crystal, symmetry, system, functional, remark, result
LiBeP, No. 129, native beryllium interstitial (Be_i), HSE, further charges may be stable, trap level E_t − E_v (+2/-1) 1.36 eV; trap depth E_c − E_t (+2/-1) 0.41 eV
zinc blende boron nitride, -, beryllium substituting for boron paired with silicon substituting for boron (Be_B–Si_B), r²SCAN, -, "lowest obtained energy ΔE_min at 3.61 Å defect spacing and charge 0, measured from the closest-pair configuration 0.26 eV"
CdBr2, P63mc, -, HSE, -, theoretical monolayer bandgap E_g 4.57 eV
hafnium silicate, No. 141, hafnium–oxygen divacancy (V_Hf–V_O), HSE, -, "pair binding energy ((V_Hf–V_O)⁰ from V_Hf⁻² + V_O⁺², positive = bound) 2.94 eV"